DFT results

Q: What does TM give for the neutral Li interstitial in RbKAgP [P2_1/m, no. 11] (32 atoms per supercell, pure elements as reference) (remark: doubtful: it includes the strain energy of another functional's geometry)?
A: The ΔE_f is 1.29 eV.

Task: estimate the r2SCAN+D3(BJ) result for a neutral Ga vacancy (site 1 of 8) in Ga8Se3S5 [P1] (32-atom cell, from the pure elements).
Answer: ΔE_f 3.59 eV

Q: What does DFT (r2SCAN) give for a neutral vacancy on the As sublattice (next to 3 Al, 1 As and 1 In) in ordered In0.5Al0.5As [Amm2, no. 38] (48 atoms per supercell, pure elements as reference)?
A: The ΔE_f is 0.75 eV.

Task: estimate the DFT (r2SCAN) result for the neutral Zr self-interstitial in ZrWO4 [I4_1/amd, no. 141] (24 atoms per supercell, pure elements as reference) (remark: doubtful: a label or description may not fit the structure that was computed).
Answer: ΔE_f 0.09 eV

Q: What does MS-PBEl give for a neutral Rb-on-Ag antisite defect in Rb5AgSb2 [R-3m, no. 166] (32 atoms per supercell, pure elements as reference) (remark: doubtful: it includes the strain energy of another functional's geometry)?
A: The ΔE_f is 1.85 eV.

Q: What does DFT-PBEsol give for a neutral Si vacancy in Hf3SiC [Cmcm] (30-atom cell, from the pure elements)?
A: The ΔE_f is 3.48 eV.

Q: What does PET-OMat-S (machine-learned potential) give for a neutral vacancy on the Cd sublattice (next to 2 S and 4 Se) in ordered CdS0.5Se0.5 [P-1, no. 2] (36 atoms per supercell, pure elements as reference)?
A: The ΔE_f is 1.87 eV.

Task: estimate the hybrid DFT (HSE06) result for the neutral H interstitial in LaIrCu [C2/m, no. 12] (36 atoms per supercell, pure elements as reference) (remark: doubtful: it includes the strain energy of another functional's geometry).
Answer: ΔE_f 0.08 eV

Q: What does r2SCAN+D3(BJ)-ATM give for a neutral O vacancy in AcScO3 [R-3c] (40-atom cell, from the pure elements)?
A: The ΔE_f is 6.89 eV.

Task: estimate the DFT (r2SCAN) result for a neutral Pd vacancy (11-fold site) in Pd7AlGe2 [I4/mmm] (30-atom cell, from the pure elements).
Answer: ΔE_f 1.40 eV

Task: estimate the SCAN+rVV10 result for the neutral B interstitial in MgLa2CBi [P4/mmm, no. 123] (40 atoms per supercell, pure elements as reference) (remark: doubtful: it includes the strain energy of another functional's geometry).
Answer: ΔE_f 2.22 eV

Task: estimate the DFT-PBEsol result for a neutral vacancy on the N sublattice (site 3 of 8) in Ta2W5MoN8 [P1, no. 1] (32 atoms per supercell, pure elements as reference).
Answer: ΔE_f 0.33 eV

Task: estimate the hybrid DFT (HSE06) result for a neutral vanadium-on-Rh antisite defect in V2RhPt [Cmmm, no. 65] (32 atoms per supercell, pure elements as reference) (remark: doubtful: it includes the strain energy of another functional's geometry).
Answer: ΔE_f 1.36 eV

Q: What does hybrid DFT (HSE06) give for a neutral vacancy on the O sublattice (site 4 of 4) in NaNpCO5 [Pmn2_1, no. 31] (32 atoms per supercell, pure elements as reference) (remark: doubtful: it includes the strain energy of another functional's geometry)?
A: The ΔE_f is 4.80 eV.

Task: estimate the PET-OMat-S (machine-learned potential) result for a neutral vacancy on the C sublattice (next to 3 Al and 3 Nb) in Al4Nb3C6 [R-3m, no. 166] (52 atoms per supercell, pure elements as reference).
Answer: ΔE_f 0.38 eV

Q: What does DFT-PBEsol give for a neutral Ge-on-Pt antisite defect in BaPtSnGe2 [I4mm, no. 107] (25 atoms per supercell, pure elements as reference)?
A: The ΔE_f is 1.83 eV.